DFT results

1. Cu2Co3 (001) surface [Immm, #71], 12.6 Å film: vdW-DF-cx net magnetic moment μ 0.97 μ_B/atom
2. FeMnSSe [Pmm2, #25], isolated sheet, 1 layer: vdW-DF-cx (remark: doubtful) net magnetic moment μ 0.38 μ_B/atom
3. Mo2VTiO8 [P-1, #2]: GGA-PBEsol net magnetic moment μ 0.05 μ_B/atom
4. NiPd (10-10) surface [R-3m, #166], 3.8 Å film: GGA-PBEsol net magnetic moment μ 0.58 μ_B/atom